| Compound | Symmetry | System | Functional | Remark | Result |
|---|---|---|---|---|---|
| TiN | Fm-3m | (100) cleavage with Ir replacing Ti atoms at the fracture plane, areal density of Ir 2.79 per nm² (1 every 4 planar primitive cells), neutral cell, cut across a 2.12 Å interlayer gap, mixed Ti/N termination on each face | r2SCAN | - | largest magnetic moment on any atom after rigid separation by 0.65 Å 0.44 μ_B; largest magnetic moment on any atom after rigid separation by 0.9 Å 0.43 μ_B; largest site magnetic moment with the two halves moved rigidly far apart 0.40 μ_B |
| Al3Ti | I4/mmm | freestanding nanowire (growth direction [100], diameter 0.46 nm), D022, Al3Ti per repeat unit, i.e. 4 atoms | PBEsol on rescaled r²SCAN geometries | functionals differ widely on its moments | largest local magnetic moment on any atom 0.17 μ_B; net magnetic moment per 4-atom cell (sum of atomic moments) 0.19 μ_B |
| WC | P-6m2 | free-standing 1.49 nm diameter [10-10] nanowire, 84 atoms per repeat, as W42C42 | r2SCAN | magnetic here, unlike the bulk, perhaps spuriously; functionals differ widely on its moments | largest local magnetic moment on any atom 0.42 μ_B; algebraically smallest magnetic moment on any atom (largest moment defined as positive) -0.25 μ_B; net magnetic moment per 84-atom cell (sum of atomic moments) 1.67 μ_B |
| W2N | I41/amd | free-standing 0.57 nm diameter [100] nanowire, 9 atoms per repeat, as W6N3 | PBEsol on rescaled r²SCAN geometries | partly reconstructed from the ideal cut | largest local magnetic moment on any atom 0.16 μ_B; algebraically smallest magnetic moment on any atom (largest moment defined as positive) -0.01 μ_B; net magnetic moment per 9-atom cell (sum of atomic moments) 0.44 μ_B |